First-principles data

At the DFT (r2SCAN) level, Co₄Pt in I4/m shows a Co magnetic moment of 2.04 μB and a Pt magnetic moment of 0.40 μB.